DFT results

We ran r2SCAN on amorphous Hf77Al23 oxide (remark: a learned potential made the glass) and found that its static dielectric constant ε0 is 17.145.

We ran r2SCAN on amorphous Hf62Al24La14 oxide (remark: a learned potential made the glass) and found that its static dielectric constant ε0 is 19.042.

When amorphous As26Ge8Se66 is calculated with r2SCAN (remark: a learned potential made the glass), the static dielectric constant ε0 is 10.031.

We ran r2SCAN on amorphous Al50Ti27Ta17Hf6 oxide (remark: a learned potential made the glass) and found that its static dielectric constant ε0 is 13.997.

When amorphous As26Se74 is calculated with r2SCAN (remark: a learned potential made the glass), the static dielectric constant ε0 is 9.550.

We ran r2SCAN on amorphous Ta2O5-Y2O3-ZrO2 (29.1 mol% ZrO2 and 24.8 mol% Y2O3, balance Ta2O5) (remark: a learned potential made the glass) and found that its static dielectric constant ε0 is 20.240.

When amorphous HfO2-Nb2O5 (29 mol% Nb2O5, balance HfO2) is calculated with r2SCAN (remark: a learned potential made the glass), the static dielectric constant ε0 is 22.129.

When amorphous Ge50Se11Te39 is calculated with r2SCAN (remark: a learned potential made the glass), the static dielectric constant ε0 is 29.272.

When amorphous Al0.78Hf0.22O1.61 is calculated with r2SCAN (remark: a learned potential made the glass), the static dielectric constant ε0 is 11.118.

When amorphous As17Sb35Te48 is calculated with r2SCAN (remark: a learned potential made the glass), the static dielectric constant ε0 is 42.072.

When amorphous Si0.92Al0.08OxNy (N/(N+O) = 0.3) is calculated with r2SCAN (remark: a learned potential made the glass), the static dielectric constant ε0 is 5.392.

We ran r2SCAN on amorphous Si0.67N0.33 (2.591 g/cm3) (remark: a learned potential made the glass) and found that its static dielectric constant ε0 is 12.443.

When amorphous Ta2O5-SiO2-ZrO2-TiO2 (18.5 mol% SiO2, 18.5 mol% ZrO2 and 9.2 mol% TiO2, balance Ta2O5) is calculated with r2SCAN (remark: a learned potential made the glass), the static dielectric constant ε0 is 16.165.

We ran r2SCAN on amorphous Ge20Sb22Se31Te27 (remark: a learned potential made the glass) and found that its static dielectric constant ε0 is 25.147.

When amorphous Ta2O5-Al2O3 (41 mol% Al2O3, balance Ta2O5) is calculated with r2SCAN (remark: a learned potential made the glass), the static dielectric constant ε0 is 12.141.

We ran r2SCAN on amorphous Ta2O5-La2O3-SiO2-HfO2 (26.1 mol% La2O3, 10.8 mol% SiO2 and 9 mol% HfO2, balance Ta2O5) (remark: a learned potential made the glass) and found that its static dielectric constant ε0 is 19.249.

We ran r2SCAN on amorphous Ta2O5-TiO2-WO3-ZrO2 (27.5 mol% TiO2, 20.9 mol% WO3 and 20.9 mol% ZrO2, balance Ta2O5) (remark: a learned potential made the glass) and found that its static dielectric constant ε0 is 19.249.

When amorphous Ta0.9Zr0.1O2.45 is calculated with r2SCAN (remark: a learned potential made the glass), the static dielectric constant ε0 is 20.421.

We ran r2SCAN on amorphous B2O3-doped SiO2 (23.5 mol% B2O3) (remark: a learned potential made the glass) and found that its static dielectric constant ε0 is 3.652.

When amorphous Sn0.54Zn0.35In0.11O1.595 is calculated with r2SCAN (remark: a learned potential made the glass), the static dielectric constant ε0 is 14.602.

We ran r2SCAN on amorphous Zr0.95Lu0.05O1.975 (remark: a learned potential made the glass) and found that its static dielectric constant ε0 is 22.767.

When amorphous Hf55Ta38Si7 oxide is calculated with r2SCAN (remark: a learned potential made the glass), the static dielectric constant ε0 is 16.989.

We ran r2SCAN on amorphous Ge34Te66 (remark: a learned potential made the glass) and found that its static dielectric constant ε0 is 27.817.

When amorphous Nb2O5-Ta2O5-WO3-TiO2 (26.7 mol% WO3, 25.2 mol% TiO2 and 15.6 mol% Ta2O5, balance Nb2O5) is calculated with r2SCAN (remark: a learned potential made the glass), the static dielectric constant ε0 is 20.564.

We ran r2SCAN on amorphous Al0.72B0.28OxNy (N/(N+O) = 0.36) (remark: a learned potential made the glass) and found that its static dielectric constant ε0 is 8.057.

We ran r2SCAN on amorphous TiO2-HfO2-Nb2O5 (38 mol% HfO2 and 11.7 mol% Nb2O5, balance TiO2) (remark: a learned potential made the glass) and found that its static dielectric constant ε0 is 24.070.

When amorphous Ge19Ga11Se70 is calculated with r2SCAN (remark: a learned potential made the glass), the static dielectric constant ε0 is 9.498.

When amorphous Al0.47Mg0.21Ca0.2Si0.12OxNy (N/(N+O) = 0.15) is calculated with r2SCAN (remark: a learned potential made the glass), the static dielectric constant ε0 is 9.305.

When amorphous Nb0.11Te0.89O2.055 is calculated with r2SCAN (remark: a learned potential made the glass), the static dielectric constant ε0 is 24.612.

When amorphous Ge55Zr28Si17 oxide is calculated with r2SCAN (remark: a learned potential made the glass), the static dielectric constant ε0 is 9.577.

We ran r2SCAN on amorphous La0.4Si0.34B0.26OxNy (N/(N+O) = 0.39) (remark: a learned potential made the glass) and found that its static dielectric constant ε0 is 14.731.

When amorphous In41Sn39Zr20 oxide is calculated with r2SCAN (remark: a learned potential made the glass), the static dielectric constant ε0 is 16.608.